{"compound": "HfSnO4", "space_group": "Cmmm", "method": "r2SCAN, Reuss's bound at 300 K", "BR (300 K, r2SCAN) [GPa]": 207.8}
{"compound": "GaCd2CuS4", "space_group": "Cm, no. 8", "method": "HSE06", "calculated minimum direct band gap [eV]": 1.27, "density [g/cm^3]": 4.39, "formation energy with respect to competing phases [meV/atom]": 67}
{"compound": "Zn3LuP3", "space_group": "P63/mmc, no. 194", "method": "HSE06", "calculated minimum direct band gap [eV]": 2.09, "calculated Eg (with SOC) [eV]": 0.96, "density [g/cm^3]": 5.71, "formation energy with respect to competing phases [meV/atom]": -1}
{"compound": "alpha-Pd3Mg", "method": "r2SCAN", "twice the first moment of the Eliashberg function α²F(ω) in r2SCAN [meV²]": 75, "Allen-Dynes logarithmic average frequency ωln calculated with the r2SCAN functional [meV]": 11.6, "superconducting thermodynamic critical field Bc at T = 0 K [mT]": 0}
{"compound": "AgCaF4", "space_group": "I4/mcm, no. 140", "method": "r2SCAN", "bulk modulus K [GPa]": 81}
{"compound": "C15 Laves phase V2Ta", "method": "r2SCAN+rVV10", "formation energy per atom [eV per atom]": -0.12}
{"compound": "Ga3Co4Ta", "space_group": "I4/mmm, no. 139", "method": "r2SCAN", "magnetic moment per atom [μ_B/atom]": 0.34}
{"compound": "Zn2SnS4", "space_group": "I-4", "method": "r2SCAN", "density [g/cm^3]": 4.00, "formation energy with respect to competing phases [meV/atom]": 45}
{"compound": "Tl4Rb2O7", "space_group": "P-31m, no. 162", "method": "r2SCAN+rVV10", "density [g/cm^3]": 8.30, "formation energy with respect to competing phases [meV/atom]": 27, "cohesive energy [eV per atom]": 3.42}
{"compound": "Nb2CaO4", "space_group": "Pbcm, no. 57", "method": "HSE06", "lattice thermal conductivity along the a axis at room temperature from the Boltzmann transport equation with HSE06 [W/(m K)]": 36.14, "HSE06 phonon thermal conductivity in the b direction at room temperature from Boltzmann transport theory [W/(m K)]": 11.31, "HSE06 κph(300 K) along the crystallographic c axis from the Peierls–Boltzmann equation [W/(m K)]": 31.99, "κ-weighted median phonon MFP (HSE06, BTE, 300 K) [nm]": 67.3, "direction-averaged LTC in the isotopically pure limit at room temperature (phonon BTE at the HSE06 level) [W/(m K)]": 27.02, "relative contribution of four-phonon processes to the scattering of heat-carrying modes at room temperature, from the Boltzmann transport equation with HSE06 [%]": 2.8}
{"compound": "pyrite-type MgTe2", "method": "r2SCAN+rVV10", "density [g/cm^3]": 5.31, "formation energy with respect to competing phases [meV/atom]": -27, "cohesive energy [eV per atom]": 2.97}
{"compound": "MgOHF", "space_group": "Pnma, no. 62", "method": "derived from AMSET without the carriers' screening of phonons (r2SCAN's bands fitted to HSE06's, with spin-orbit coupling), and from the phonons' Boltzmann equation (r2SCAN+rVV10)", "dimensionless figure of merit at 900 K, optimized over hole concentration, with the phonon thermal conductivity scaled from 300 K": 0.052}
{"compound": "W5Li7O16", "space_group": "P1, no. 1", "method": "r2SCAN+U", "density [g/cm^3]": 6.94, "formation energy with respect to competing phases [meV/atom]": 57}
{"compound": "SnAsN3", "space_group": "P21", "method": "HSE06", "lattice thermal conductivity along the a axis at room temperature from the Boltzmann transport equation with HSE06 [W/(m K)]": 11.05, "HSE06 phonon thermal conductivity in the b direction at room temperature from Boltzmann transport theory [W/(m K)]": 12.29, "HSE06 κph(300 K) along the crystallographic c axis from the Peierls–Boltzmann equation [W/(m K)]": 10.08, "κ-weighted median phonon MFP (HSE06, BTE, 300 K) [nm]": 141.5, "direction-averaged LTC in the isotopically pure limit at room temperature (phonon BTE at the HSE06 level) [W/(m K)]": 11.58, "relative contribution of four-phonon processes to the scattering of heat-carrying modes at room temperature, from the Boltzmann transport equation with HSE06 [%]": 13.9}
{"compound": "RuSrB", "space_group": "P4/nmm, no. 129", "method": "vdW-DF3-opt2", "density [g/cm^3]": 4.74, "formation energy with respect to competing phases [meV/atom]": 4, "density of states at the Fermi level [per eV per atom]": 0.62}
{"compound": "YBO3", "space_group": "Cmcm, no. 63", "system": "(1 1 0) surface plane", "method": "r2SCAN", "ionization potential (IP) [eV]": 6.37}
{"compound": "Sn2ZnBeAs4", "space_group": "I-42m, no. 121", "method": "r2SCAN+rVV10", "density [g/cm^3]": 5.41, "formation energy with respect to competing phases [meV/atom]": 3, "cohesive energy [eV per atom]": 3.34}
{"compound": "InBiTe", "space_group": "P-3m1, no. 164", "system": "(10-10) surface plane", "method": "r2SCAN", "remark": "perhaps lowered by a distortion", "surface energy [J/m^2]": 0.42}
{"compound": "Mo4Lu2O15", "space_group": "P21/c, no. 14", "method": "G0W0 with the Bethe-Salpeter equation (from r2SCAN)", "lowest direct excitonic transition energy from G₀W₀ and the Bethe–Salpeter equation [eV]": 4.22}
{"compound": "Cu7Pd6", "space_group": "P63/mmc, no. 194", "method": "r2SCAN", "bulk modulus K [GPa]": 172}
{"compound": "AgMg2InSe4", "space_group": "I-42m", "method": "HSE06", "calculated minimum direct band gap [eV]": 2.21}
{"compound": "Zn2Ag10Ca", "space_group": "Fmmm, no. 69", "system": "(0 0 1) surface plane", "method": "r2SCAN", "surface energy [J/m^2]": 1.00}
{"compound": "Ta2LaNaO7", "space_group": "I-4m2, no. 119", "method": "r2SCAN", "bulk modulus K [GPa]": 92}
{"compound": "Ti3Zn2Ga", "space_group": "Cmmm", "system": "(131) surface", "method": "r2SCAN", "surface energy [J/m^2]": 1.77}
{"compound": "Sn2SrO3", "space_group": "Pnma, no. 62", "method": "AMSET without the carriers' screening of phonons (r2SCAN's bands fitted to HSE06's, with spin-orbit coupling)", "ratio of POP to total scattering rate for holes in the pristine crystal at T = 600 K [%]": 95, "AMSET p-type PF_best/PF_worst at 600 K and the optimal doping for the best axis": 7.7, "p-type PF_max (AMSET, best axis, 600 K) [μW/(cm K²)]": 6.2, "AMSET electrical conductivity at 600 K for a hole concentration of 10¹⁹ cm⁻³ [S/cm]": 9, "μh (p = 10¹⁹ cm⁻³, 600 K, AMSET) [cm²/Vs]": 5}
{"compound": "Mg4ZnSe5", "space_group": "I-4", "method": "HSE06", "calculated energy gap [eV]": 3.42}
{"compound": "CuNd3SiS7", "space_group": "P63, no. 173", "method": "r2SCAN+rVV10", "remark": "4f levels left out", "calculated energy gap [eV]": 1.83}
{"compound": "Sm4SnS2", "space_group": "Cmcm", "method": "r2SCAN", "volume per atom [A^3/atom]": 26.7}
{"compound": "Hf3CaN4", "space_group": "P63/mmc, no. 194", "method": "the bands' velocities (r2SCAN, with PBEsol's spin-orbit correction)", "Drude plasma frequency from r2SCAN, SOC-corrected where applicable [eV]": 4.64}
{"compound": "SnIn2ZnO6", "space_group": "R3, no. 146", "method": "HSE06", "lattice thermal conductivity along the most conductive direction at room temperature from the Boltzmann transport equation with HSE06 [W/(m K)]": 6.42}
{"compound": "Bi5Se8", "space_group": "F-43m", "method": "r2SCAN+rVV10", "formation energy per atom [eV per atom]": -0.30}
{"compound": "Ni3Zr3Sb4", "space_group": "I-43d, no. 220", "method": "AMSET without the carriers' screening of phonons (r2SCAN's bands fitted to HSE06's, with spin-orbit coupling)", "μn at 600 K from AMSET [cm²/Vs]": 148, "maximum n-type power factor at 600 K (AMSET) [μW/(cm K²)]": 36.0, "Seebeck coefficient calculated with AMSET at 600 K and an electron concentration of 10¹⁹ cm⁻³ [μV/K]": -312, "maximum n-type thermoelectric figure of merit at 600 K for an assumed κL": 1.15, "electron mobility μe at 600 K along the second-highest-mobility axis (AMSET) [cm²/Vs]": 148, "polar optical phonon scattering rate of electrons in the pure crystal at 600 K [per ps]": 28.3}